First-principles data

Within HSE, Al_Ga accompanied by added F near the interface of an a-SiO2 layer on a-InGaZnO4 (model #2) (2.3 Å from interface 1 on the amorphous InGaZnO4 side) (remark: one site in one model; the passivant doesn't stay bonded at the defect; not checked against measurements) is found to have a binding energy (positive if bound) relative to a free F atom (charge 0 before and after) of 1.51 eV, a binding energy (positive if bound) relative to a free F atom (Fermi level at mid-gap of amorphous InGaZnO4) of 2.55 eV and a binding energy (positive if bound) relative to a free F atom (Fermi level at the CBM of amorphous InGaZnO4) of 3.86 eV.
C_O with added F near the a-Al2O3/a-InGaZnO4 interface (6.3 Å from interface 2 on the amorphous InGaZnO4 side) was studied in HSE (remark: one site in one model; includes a wider rearrangement of the stack; an unsure charge correction; not checked against measurements), where its binding energy (positive if bound) relative to a free F atom (charge +4 before and after) equals 5.26 eV, its binding energy (positive if bound) relative to a free F atom (Fermi level at the VBM of amorphous InGaZnO4) equals 5.26 eV, its binding energy (positive if bound) relative to a free F atom (Fermi level at mid-gap of amorphous InGaZnO4) equals 5.26 eV and its binding energy (positive if bound) relative to a free F atom (Fermi level at the CBM of amorphous InGaZnO4) equals 6.44 eV.